| compound | symmetry | theory | atomic volume [Å3/atom] |
|---|---|---|---|
| Ni$_7$Te | I4/m | DFT (r2SCAN) | 12.9 |